- Ti at a Σ = 7 (321)[-111] symmetric tilt boundary in BCC Mo, Mo substitutional site, 2.9 Å off the boundary plane, 1 solute/0.93 nm²: r²SCAN (remark: this method missed its lab check) energy change on moving the solute from a substitutional site in bulk Mo to the segregation site 0.13 eV